| compound | space group | theory | σ_abs/V for a small spherical nanoparticle in water at λ = 400–700 nm [μm²/μm³] | σ_abs/V for a small spherical nanoparticle in water at λ = 700–1350 nm [μm²/μm³] |
|---|---|---|---|---|
| BiSnNi2 | #59 | r2SCAN | 14 | 4.7 |
| Zn2CuTi | #123 | r2SCAN | 16 | 7.2 |
| Pt6Sr2Ge3 | #189 | r2SCAN | 15 | 6.5 |
| GaRh2LaSb | #129 | r2SCAN | 19 | 7.5 |
| Zn2CuIr | #123 | r2SCAN | 17 | 6.5 |
| VPtSe5 | #63 | r2SCAN+rVV10 | 11 | 5.3 |
| Al9Fe4ErSi6 | #137 | r2SCAN | 7.5 | 2.6 |
| Rh2In2Sn | P4/mbm | r2SCAN | 19 | 6.0 |
| Pd2Ca5Sb | #140 | r2SCAN | 23 | 11 |
| Ca8Mg2In | Imm2 | r2SCAN | 48 | 6.4 |
| La3P2 | #164 | r2SCAN+rVV10 | 13 | 13 |
| Rh2CaGeSi | #107 | r2SCAN | 20 | 6.3 |
| Ga2CuCa8 | #12 | r2SCAN | 32 | 6.9 |
| Y4SiPTe2 | #10 | r2SCAN+rVV10 | 13 | 6.3 |
| CuEuSb | #194 | r2SCAN | 14 | 2.2 |
| Cs3Pb4F12 | Im-3m | r2SCAN | 0.39 | 3.1 |